According to r2SCAN ΔSCF, P_O in monoclinic HfO2 (space group P2_1/c) (charge -1, on the O site with 3 Hf at 2.04 to 2.14 Å, atom: Hf with 6 O at 2.05 to 2.35 Å and 1 P at 2.38 Å, 2.4 Å from the defect) (remark: such values missed their lab check, which had only other elements; the frozen core may make Hf's shifts 10 to 20% too large) has a Hf 4f binding energy shift with respect to the pristine bulk of -0.96 eV, an initial-state term of ΔE_B(Hf 4f) (defective minus perfect crystal) of -0.59 eV and a core-hole screening component of the hafnium 4f XPS chemical shift vs. the defect-free crystal of -0.37 eV.